Calculated properties

Task: estimate the optB88-vdW//r2SCAN+rVV10 result for HfCl4 adsorbed on a full inhibitor layer of C6H6 (bound by C6H6 → C6H6*; 2.5 per nm²), less one molecule per cell, on bare Ru(0001) slab (1.57 nm² cell) (remark: not checked against measurements; the inhibitors move aside, over an unknown barrier).
Answer: molecular adsorption energy (negative if bound) -2.38 eV